Simulation summary

Mo((CH3)3CN)(N(CH3)2) adsorbed on Si-terminated tetragonal MoSi2(112) by rev-vdW-DF2 => shortest bond from adsorbate Mo to surface Si 2.52 Å, shortest bond from adsorbate Mo to surface Mo 3.26 Å, shortest bond from adsorbate N to surface Si 1.77 Å, longest C-C bond length within the adsorbate 1.54 Å, longest Mo-N bond length within the adsorbate 2.26 Å, longest C-N bond length within the adsorbate 1.48 Å